First-principles data

When a free pair of neutral calcium and mercury atoms (lowest electronic state found, relative to the separate atoms) is calculated with scalar-relativistic CCSD(T) (remark: not checked against measurements), the interaction energy at a separation of 1.8 Å is 10.44 eV, the interaction energy at a separation of 2 Å is 5.888 eV, the interaction energy at a separation of 2.2 Å is 3.219 eV, the interaction energy at a separation of 2.4 Å is 1.735 eV, the interaction energy at a separation of 2.6 Å is 0.905 eV and the interaction energy at a separation of 2.8 Å is 0.447 eV.
We ran scalar-relativistic LDA on a free pair of neutral ruthenium and lanthanum atoms (lowest electronic state found, relative to the separate atoms) (remark: not checked against measurements) and found that its interaction energy at a separation of 0.8 Å is 648.0 eV, its interaction energy at a separation of 0.9 Å is 402.7 eV, its interaction energy at a separation of 1 Å is 245.8 eV, its interaction energy at a separation of 1.1 Å is 147.5 eV, its interaction energy at a separation of 1.2 Å is 86.64 eV and its interaction energy at a separation of 1.3 Å is 49.13 eV.
We ran scalar-relativistic ωB97M-V on a free pair of neutral ruthenium and antimony atoms (lowest electronic state found, relative to the separate atoms) (remark: not checked against measurements) and found that its interaction energy at a separation of 0.35 Å is 8659.2 eV, its interaction energy at a separation of 0.4 Å is 5959.0 eV, its interaction energy at a separation of 0.45 Å is 4292.6 eV, its interaction energy at a separation of 0.5 Å is 3192.8 eV, its interaction energy at a separation of 0.6 Å is 1827.2 eV and its interaction energy at a separation of 0.7 Å is 1048.1 eV.
When an isolated pair of neutral Ar and Bi atoms (lowest electronic state found, relative to the separate atoms) is calculated with scalar-relativistic CCSD(T) (remark: not checked against measurements), the interaction energy at a separation of 0.4 Å is 4069.1 eV, the interaction energy at a separation of 0.45 Å is 2900.0 eV, the interaction energy at a separation of 0.5 Å is 2126.0 eV, the interaction energy at a separation of 0.6 Å is 1224.2 eV, the interaction energy at a separation of 0.7 Å is 732.0 eV and the interaction energy at a separation of 0.8 Å is 452.0 eV.
We ran scalar-relativistic Hartree-Fock on a free pair of neutral molybdenum and platinum atoms (lowest electronic state found, relative to the separate atoms) (remark: not checked against measurements) and found that its interaction energy at a separation of 0.8 Å is 687.2 eV, its interaction energy at a separation of 0.9 Å is 409.7 eV and its interaction energy at a separation of 1 Å is 248.4 eV.
We ran scalar-relativistic PBE0 on an isolated pair of neutral N and W atoms (lowest electronic state found, relative to the separate atoms) (remark: not checked against measurements; lacks spin-orbit coupling, which matters here) and found that its interaction energy at a separation of 1.4 Å is -3.037 eV and its interaction energy at a separation of 1.5 Å is -5.096 eV.
When a free pair of neutral aluminum and thallium atoms (lowest electronic state found, relative to the separate atoms) is calculated with scalar-relativistic CCSD(T) (remark: not checked against measurements; lacks spin-orbit coupling, which matters here), the interaction energy at a separation of 1 Å is 134.4 eV, the interaction energy at a separation of 1.1 Å is 86.18 eV, the interaction energy at a separation of 1.2 Å is 56.25 eV, the interaction energy at a separation of 1.3 Å is 37.27 eV, the interaction energy at a separation of 1.4 Å is 24.92 eV and the interaction energy at a separation of 1.5 Å is 16.67 eV.
When a free pair of neutral lanthanum and lutetium atoms (lowest electronic state found, relative to the separate atoms) is calculated with scalar-relativistic MP2 (remark: not checked against measurements; far from CCSD(T), as second order isn't enough), the interaction energy at a separation of 1.6 Å is 22.37 eV and the interaction energy at a separation of 1.8 Å is 9.118 eV.
When a free pair of neutral selenium and strontium atoms (lowest electronic state found, relative to the separate atoms) is calculated with scalar-relativistic Hartree-Fock (remark: not checked against measurements), the interaction energy at a separation of 0.3 Å is 8268.5 eV, the interaction energy at a separation of 0.35 Å is 5602.9 eV, the interaction energy at a separation of 0.4 Å is 3881.0 eV, the interaction energy at a separation of 0.45 Å is 2780.4 eV, the interaction energy at a separation of 0.5 Å is 2066.1 eV and the interaction energy at a separation of 0.6 Å is 1132.5 eV.
When a free pair of neutral antimony and hafnium atoms (lowest electronic state found, relative to the separate atoms) is calculated with scalar-relativistic Hartree-Fock (remark: not checked against measurements), the interaction energy at a separation of 0.9 Å is 447.9 eV and the interaction energy at a separation of 1 Å is 287.2 eV.
When an isolated pair of neutral Al and Pd atoms (lowest electronic state found, relative to the separate atoms) is calculated with scalar-relativistic LDA (remark: not checked against measurements), the interaction energy at a separation of 0.2 Å is 10764.7 eV, the interaction energy at a separation of 0.25 Å is 6597.2 eV, the interaction energy at a separation of 0.3 Å is 4332.8 eV, the interaction energy at a separation of 0.35 Å is 3014.7 eV, the interaction energy at a separation of 0.4 Å is 2151.6 eV and the interaction energy at a separation of 0.45 Å is 1542.9 eV.
We ran scalar-relativistic LDA on an isolated pair of neutral O and Pb atoms (lowest electronic state found, relative to the separate atoms) (remark: not checked against measurements) and found that its interaction energy at a separation of 0.2 Å is 10287.1 eV, its interaction energy at a separation of 0.25 Å is 6393.0 eV, its interaction energy at a separation of 0.3 Å is 4135.3 eV, its interaction energy at a separation of 0.35 Å is 2789.5 eV, its interaction energy at a separation of 0.4 Å is 1956.5 eV and its interaction energy at a separation of 0.45 Å is 1411.1 eV.